Calculated properties

bare GaN(101̄0) surface, ordered monolayer of the sulfonic acid C10H5F17O3S (R-SO3H → RSO3* + H*, R = 1H,1H,2H,2H-perfluorodecyl, H* on a surface anion) | rev-vdW-DF2 (remark: not checked against measurements; a small difference, which magnifies errors) | reaction energy ΔE_r per molecule inserted into the monolayer (from 2.03 to 2.43 molecules/nm², negative if downhill): -4.1 eV | reaction energy ΔE_r per molecule inserted into the monolayer (from 2.43 to 3.04 molecules/nm², negative if downhill): -4.9 eV
Si etch reaction in which HF₂⁻(aq) accompanied by NH₄⁺(aq) cleaves the Si-Si bond of the model cluster SiH(OH)₂-SiH₃, 3 further explicit waters, etchant at 1 mol/L, its parts already together, associative path | r2SCAN-D4/SMD//B3LYP-D4 (remark: this method missed its lab check) | relative Gibbs energy of the pre-reactive complex (25 °C, separated reactants as zero): 5.6 kJ mol⁻¹ | activation free energy from the separated reactants to the first transition state (Si–F bond formation) at 25 °C: 43.1 kJ mol⁻¹ | G(first intermediate, adduct) − G(separated reactants) at 25 °C: 29.1 kJ mol⁻¹ | G(TS2) − G(separated reactants) for the Si–Si bond-breaking step at 25 °C: 55.5 kJ mol⁻¹ | G_rel of intermediate 2 after bond scission and attachment of a new group to the center (25 °C, reference: separated reactants): 33.4 kJ mol⁻¹ | product-complex free energy at 25 °C, referenced to the free reactants: -116.2 kJ mol⁻¹
gaseous NiCl2(tmeda)⁻, rearranged, anion of: dichloro(tetramethylethylenediamine)nickel | ωB97M-V//ωB97X-D3(BJ) | spin multiplicity of the lowest electronic state: 2
a-GaZnO (Ga:Zn = 1:1), O atom (bonded to 2 Ga and 1 Zn; 2.58 Å from the defect) at an O vacancy holding two H (charge 0; as two H on metals; the missing O was bonded to 2 Ga and 1 Zn; nearest metals Ga at 1.7 Å, Ga at 2.0 Å, Zn at 2.4 Å, Zn at 3.0 Å and Zn at 3.3 Å) | HSE06 on r2SCAN geometries (remark: such values missed their lab check; a learned potential made the glass) | ¹⁷O NMR quadrupolar coupling parameter C_Q: 4.61 MHz